Simulation summary

1. cesium neodymium tetraphosphate (space group P21, no. 4): r2SCAN (remark: signs depend on the cell's orientation) piezoelectric strain constant d34 -0.6 pC/N, piezoelectric strain constant d36 -3.1 pC/N
2. lithium titanium pyrophosphate (space group P21, no. 4): r²SCAN+U and HSE06 (remark: signs depend on the cell's orientation) piezoelectric strain constant d34 3.1 pC/N, piezoelectric strain constant d36 0.2 pC/N
3. HgCd2Te2Se (space group Cmc21, no. 36): r²SCAN+rVV10 and r²SCAN (remark: signs depend on the cell's orientation) piezoelectric strain constant d15 -8.7 pC/N, piezoelectric strain constant d24 -6.8 pC/N, piezoelectric strain constant d31 -5.0 pC/N, piezoelectric strain constant d32 -2.6 pC/N, piezoelectric strain constant d33 5.6 pC/N
4. chalcopyrite InAlAs2: r²SCAN+rVV10 and r²SCAN (remark: signs depend on the cell's orientation) piezoelectric strain constant d14 -0.3 pC/N, piezoelectric strain constant d36 -0.9 pC/N